With r2SCAN+D3(BJ), we obtain for TaPtSe4 (space group P2/m) (at 0.5 GPa) a longest Ta–neighbour distance in the first coordination sphere of 2.601 angstrom and a volumetric strain of -1.485 %.